Formula & Symmetry & Functional & Volume [Å³ per atom] \\
\hline
YAgAl & P-6m2, no. 187 & MACE-MPA-0 (machine-learned potential) & 22.0 \\